Computed values

- BaSrO4 [Pmmn], 2 + 2 superlattice: PBE+D3 volume 15.6 Å³/atom
- ScInGa2O6 [R3], 2 + 2 superlattice: GGA-PBEsol volume 10.8 Å³/atom